SevenNet-0 (machine-learned potential) run on NbSb₂O₇F (Cmmm) (remark: doubtful: the cell and its end members may not have kept one structure) finished: mixing enthalpy with respect to Cmmm Sb₃O₇F and Cmmm Nb₃O₇F = 43.07 meV per atom